First-principles data

amorphous In-Ga oxide (In:Ga = 1:5), H atom (neighbours Ga at 1.61 Å (which has 4 O); nearest O at 2.43 and 2.59 Å) at an O vacancy with two H 3.9 and 4.1 Å away (charge 0; as two H on metals; the missing O was bonded to 3 Ga; the metals nearest to the vacant site are Ga at 2.1 Å, Ga at 2.1 Å, Ga at 2.8 Å, Ga at 2.9 Å and Ga at 2.9 Å) | LAK on r2SCAN geometries (remark: such values missed their lab check, which had only other elements; a learned potential made the glass; includes a lasting rearrangement of the glass) | quadrupole coupling C_Q of ²H 0.061 MHz | field-gradient asymmetry η 0.17
amorphous In-Zn-O with In:Zn = 1:5, H atom (neighbours Zn at 1.66 Å (which has 3 O), Zn at 1.69 Å (3 O); nearest O at 2.61 and 2.67 Å) at an O vacancy holding two H (charge +2; as one H on metal and a hydroxyl; the missing O was bonded to 4 Zn; nearest metals Zn at 1.9 Å, Zn at 2.0 Å, Zn at 2.2 Å, Zn at 2.4 Å and Zn at 2.7 Å) | HSE06 on r2SCAN geometries (remark: such values missed their lab check, which had only other elements; a learned potential made the glass) | quadrupole coupling C_Q of ²H 0.059 MHz | field-gradient asymmetry η 0.57
amorphous Ga-Zn-O with Ga:Zn = 1:2, H atom (of a hydroxyl; nearest O at 0.969 and 2.12 Å; its O has Ga at 1.89 Å (which has 4 O), Zn at 2.03 Å (4 O)) at interstitial H (charge -1; as a hydroxyl; nearest metals Ga at 2.5 Å, Zn at 2.6 Å, Ga at 2.7 Å, Zn at 2.7 Å and Zn at 2.7 Å) | LAK on r2SCAN geometries (remark: such values missed their lab check, which had only other elements; a learned potential made the glass; metals trap two of the electrons, and in HSE06 such forms are almost never as stable as charge +1) | quadrupole coupling C_Q of ²H 0.282 MHz | field-gradient asymmetry η 0.07
In-Ga-Zn oxide (amorphous, 2:1:3 metal atomic ratio), H atom (of a hydroxyl; nearest O at 0.981 and 2.13 Å; its O has Zn at 2.06 Å (which has 4 O), In at 2.28 Å (5 O), In at 2.38 Å (5 O)) at interstitial H (charge +1; as a hydroxyl; nearest metals Zn at 2.4 Å, In at 2.7 Å, In at 2.7 Å, Zn at 2.9 Å and Zn at 3.0 Å) | LAK on r2SCAN geometries (remark: such values missed their lab check, which had only other elements; a learned potential made the glass) | quadrupole coupling C_Q of ²H 0.251 MHz | field-gradient asymmetry η 0.04
amorphous In-Ga-O with In:Ga = 3:1, H atom (neighbours In at 1.70 Å (which has 4 O), In at 2.03 Å (4 O); nearest O at 2.30 and 2.52 Å) at an O vacancy with one H 2.3 Å away (charge -1; as H on metal; the missing O was bonded to 4 In; the metals nearest to the vacant site are Ga at 1.6 Å, In at 2.2 Å, In at 2.3 Å, In at 2.6 Å and In at 3.7 Å) | HSE06 on r2SCAN geometries (remark: such values missed their lab check, which had only other elements; a learned potential made the glass; it may ionize in a larger cell; metals trap two of the electrons, and in HSE06 such forms are almost never as stable as charge +1) | quadrupole coupling C_Q of ²H 0.085 MHz | field-gradient asymmetry η 0.15
In-Ga-Zn oxide (amorphous, 4:1:1 metal atomic ratio), H atom (neighbours Ga at 1.55 Å (which has 3 O); nearest O at 2.48 and 2.55 Å) at an O vacancy holding one H (charge -1; as H on metal; the missing O was bonded to 1 In and 2 Ga; nearest metals Ga at 1.6 Å, In at 1.7 Å, Ga at 2.1 Å, In at 3.5 Å and In at 3.6 Å) | r2SCAN meta-GGA (remark: such values missed their lab check, which had only other elements; a learned potential made the glass; it may ionize in a larger cell; metals trap two of the electrons, and in HSE06 such forms are almost never as stable as charge +1) | quadrupole coupling C_Q of ²H 0.077 MHz | field-gradient asymmetry η 0.04
In-Ga-Zn oxide (amorphous, 1:4:1 metal atomic ratio), H atom (neighbours Ga at 1.66 Å (which has 5 O), Zn at 1.84 Å (4 O); nearest O at 2.49 and 2.52 Å) at interstitial H (charge -1; as H on metal; nearest metals Ga at 1.7 Å, Zn at 1.8 Å, Ga at 2.8 Å, Ga at 3.0 Å and Ga at 3.1 Å) | HSE06 on r2SCAN geometries (remark: such values missed their lab check, which had only other elements; a learned potential made the glass; usually not the lowest form at this charge) | quadrupole coupling C_Q of ²H 0.048 MHz | field-gradient asymmetry η 0.70
amorphous In-Ga-Zn oxide (In:Ga:Zn = 1:2:1), H atom (of a hydroxyl; nearest O at 0.974 and 1.70 Å; its O has Zn at 1.98 Å (which has 4 O), Zn at 2.07 Å (4 O)) at interstitial H (charge -1; as a hydroxyl; nearest metals Zn at 2.5 Å, Zn at 2.5 Å, Ga at 2.6 Å, Ga at 2.6 Å and Ga at 2.9 Å) | r2SCAN meta-GGA (remark: such values missed their lab check, which had only other elements; a learned potential made the glass; metals trap two of the electrons, and in HSE06 such forms are almost never as stable as charge +1; includes a lasting rearrangement of the glass) | quadrupole coupling C_Q of ²H 0.256 MHz | field-gradient asymmetry η 0.04
amorphous In-Zn-O with In:Zn = 5:1, H atom (of a hydroxyl; nearest O at 0.992 and 1.75 Å; its O has Zn at 2.04 Å (which has 5 O), In at 2.23 Å (5 O), In at 2.36 Å (6 O)) at interstitial H (charge +1; as a hydroxyl; nearest metals Zn at 2.4 Å, In at 2.6 Å, Zn at 2.7 Å, In at 2.7 Å and In at 2.8 Å) | LAK on r2SCAN geometries (remark: such values missed their lab check, which had only other elements; a learned potential made the glass) | quadrupole coupling C_Q of ²H 0.209 MHz | field-gradient asymmetry η 0.04
In-Ga-Zn oxide (amorphous, 3:2:1 metal atomic ratio), H atom (of a hydroxyl; nearest O at 0.968 and 2.44 Å; its O has Ga at 1.92 Å (which has 5 O), In at 2.21 Å (6 O)) at interstitial H (charge -1; as a hydroxyl; nearest metals Ga at 2.4 Å, In at 2.8 Å, Zn at 2.9 Å, Zn at 3.0 Å and Ga at 3.6 Å) | r2SCAN meta-GGA (remark: such values missed their lab check, which had only other elements; a learned potential made the glass; it may ionize in a larger cell; metals trap two of the electrons, and in HSE06 such forms are almost never as stable as charge +1; includes a lasting rearrangement of the glass) | quadrupole coupling C_Q of ²H 0.291 MHz | field-gradient asymmetry η 0.07
amorphous Ga-Zn-O with Ga:Zn = 1:5, H atom (of a hydroxyl; nearest O at 0.990 and 1.70 Å; its O has Zn at 2.00 Å (which has 3 O), Zn at 2.10 Å (4 O), Zn at 2.20 Å (5 O)) at interstitial H (charge -1; as a hydroxyl; nearest metals Zn at 2.3 Å, Zn at 2.4 Å, Zn at 2.6 Å, Ga at 2.6 Å and Zn at 2.6 Å) | LAK on r2SCAN geometries (remark: such values missed their lab check, which had only other elements; a learned potential made the glass; metals trap two of the electrons, and in HSE06 such forms are almost never as stable as charge +1; includes a lasting rearrangement of the glass) | quadrupole coupling C_Q of ²H 0.212 MHz | field-gradient asymmetry η 0.02
amorphous In-Zn oxide (In:Zn = 2:1), H atom (neighbours In at 1.87 Å (which has 5 O), In at 2.31 Å (4 O); nearest O at 2.59 and 2.67 Å) at an O vacancy holding two H (charge 0; as two H on metals; the missing O was bonded to 3 In and 1 Zn; nearest metals In at 2.0 Å, In at 2.1 Å, In at 2.4 Å, Zn at 2.7 Å and In at 3.3 Å) | LAK on r2SCAN geometries (remark: such values missed their lab check, which had only other elements; a learned potential made the glass) | quadrupole coupling C_Q of ²H 0.036 MHz | field-gradient asymmetry η 0.25
In-Ga-Zn oxide (amorphous, 1:3:2 metal atomic ratio), H atom (of a hydroxyl; nearest O at 0.968 and 2.25 Å; its O has Ga at 1.88 Å (which has 5 O), In at 2.59 Å (6 O)) at interstitial H (charge +1; as a hydroxyl; nearest metals Ga at 2.4 Å, Zn at 2.6 Å, In at 3.0 Å, Ga at 3.1 Å and Zn at 3.3 Å) | LAK on r2SCAN geometries (remark: such values missed their lab check, which had only other elements; a learned potential made the glass) | quadrupole coupling C_Q of ²H 0.294 MHz | field-gradient asymmetry η 0.09
amorphous In-Ga-O with In:Ga = 2:1, H atom (neighbours In at 1.81 Å (which has 4 O), In at 2.04 Å (5 O); nearest O at 2.36 and 2.86 Å; H at 2.17 Å) at an O vacancy holding two H (charge 0; as two H on metals; the missing O was bonded to 2 In and 2 Ga; nearest metals In at 1.9 Å, Ga at 2.1 Å, In at 2.1 Å, Ga at 2.9 Å and Ga at 3.4 Å) | HSE06 on r2SCAN geometries (remark: such values missed their lab check, which had only other elements; a learned potential made the glass; includes a lasting rearrangement of the glass) | quadrupole coupling C_Q of ²H 0.064 MHz | field-gradient asymmetry η 0.10
amorphous Ga-Zn-O with Ga:Zn = 5:1, H atom (of a hydroxyl; nearest O at 0.991 and 1.83 Å; its O has Ga at 1.89 Å (which has 4 O), Ga at 1.90 Å (4 O)) at interstitial H (charge +1; as a hydroxyl; nearest metals Ga at 2.4 Å, Ga at 2.5 Å, Ga at 2.7 Å, Ga at 3.1 Å and Ga at 3.4 Å) | LAK on r2SCAN geometries (remark: such values missed their lab check, which had only other elements; a learned potential made the glass; includes a lasting rearrangement of the glass) | quadrupole coupling C_Q of ²H 0.219 MHz | field-gradient asymmetry η 0.08
In-Ga-Zn oxide (amorphous, 1:1:2 metal atomic ratio), H atom (neighbours Ga at 1.62 Å (which has 3 O), Ga at 1.78 Å (4 O); nearest O at 2.48 and 2.50 Å) at an O vacancy with one H 3.1 Å away (charge -1; as H on metal; the missing O was bonded to 2 Ga and 1 Zn; the metals nearest to the vacant site are In at 1.8 Å, Zn at 2.1 Å, Ga at 2.7 Å, In at 3.0 Å and Ga at 3.1 Å) | LAK on r2SCAN geometries (remark: such values missed their lab check, which had only other elements; a learned potential made the glass; it may ionize in a larger cell; metals trap two of the electrons, and in HSE06 such forms are almost never as stable as charge +1) | quadrupole coupling C_Q of ²H 0.085 MHz | field-gradient asymmetry η 0.21
In-Ga-Zn oxide (amorphous, 2:3:1 metal atomic ratio), H atom (neighbours In at 1.80 Å (which has 5 O), Zn at 1.85 Å (4 O); nearest O at 2.54 and 2.57 Å) at interstitial H (charge -1; as H on metal; nearest metals In at 1.8 Å, Zn at 1.9 Å, Ga at 2.3 Å, In at 2.6 Å and In at 3.5 Å) | HSE06 on r2SCAN geometries (remark: such values missed their lab check, which had only other elements; a learned potential made the glass; usually not the lowest form at this charge; includes a lasting rearrangement of the glass) | quadrupole coupling C_Q of ²H 0.042 MHz | field-gradient asymmetry η 0.71
In-Ga-Zn oxide (amorphous, 1:1:4 metal atomic ratio), H atom (neighbours Ga at 1.61 Å (which has 3 O), Ga at 1.89 Å (4 O); nearest O at 2.35 and 2.60 Å) at an O vacancy holding one H (charge +1; as H on metal; the missing O was bonded to 2 Ga and 2 Zn; nearest metals Ga at 1.8 Å, Ga at 1.9 Å, Zn at 2.5 Å, Zn at 2.7 Å and Zn at 3.3 Å) | HSE06 on r2SCAN geometries (remark: such values missed their lab check, which had only other elements; a learned potential made the glass; includes a lasting rearrangement of the glass) | quadrupole coupling C_Q of ²H 0.082 MHz | field-gradient asymmetry η 0.15
amorphous Ga-Zn-O with Ga:Zn = 1:1, H atom (of a hydroxyl; nearest O at 0.970 and 2.19 Å; its O has Zn at 1.89 Å (which has 4 O), Zn at 1.98 Å (4 O)) at interstitial H (charge -1; as a hydroxyl; nearest metals Zn at 2.4 Å, Zn at 2.4 Å, Zn at 2.6 Å, Zn at 2.7 Å and Zn at 3.2 Å) | r2SCAN meta-GGA (remark: such values missed their lab check, which had only other elements; a learned potential made the glass; metals trap two of the electrons; includes a lasting rearrangement of the glass) | quadrupole coupling C_Q of ²H 0.286 MHz | field-gradient asymmetry η 0.04
In2O3 (amorphous), H atom (of a hydroxyl; nearest O at 0.985 and 1.78 Å; its O has In at 2.22 Å (which has 6 O), In at 2.25 Å (6 O), In at 2.27 Å (6 O)) at interstitial H (charge +1; as a hydroxyl; nearest metals In at 2.4 Å, In at 2.7 Å, In at 2.8 Å, In at 2.9 Å and In at 3.7 Å) | r2SCAN meta-GGA (remark: such values missed their lab check, which had only other elements; a learned potential made the glass) | quadrupole coupling C_Q of ²H 0.236 MHz | field-gradient asymmetry η 0.01